At the PBEsol level, orthorhombic GaLaO$_3$ shows a heat of formation of -2.81 eV atom⁻¹.

At the EAM (force field) level, the (100) surface of Fe3PtNi2 (Cmmm) (5.4 Å film) shows a surface energy γ of 2.10 J/m^2.